Calculated properties

We ran r²SCAN+SOC on a Sb atom occupying a Bi lattice site in Nb₅Bi (space group C2/m) (1/4 substitution) (remark: doubtful: it includes the strain energy of another functional's geometry) and found that its energy of substitution is -1.2 eV.
When a Sr atom occupying a Ba lattice site in BaYAgTe₃ (space group Cmcm) (1/6 substitution) is calculated with PET-MAD-S 1.6 (machine-learned potential), the energy of substitution is 0.5 eV.
We ran SG4 on a Sb atom occupying a Pb lattice site (site 2 of 4) in Pb₄Cd₂SnTe₇ (space group Cm) (1/12 substitution) and found that its energy of substitution is 0.8 eV.
When a Nb atom occupying a Ta lattice site in monoclinic lanthanum tantalate (space group P2₁/c) (1/4 substitution) is calculated with HSE06 (remark: doubtful: it includes the strain energy of another functional's geometry), the energy of substitution is 0.6 eV.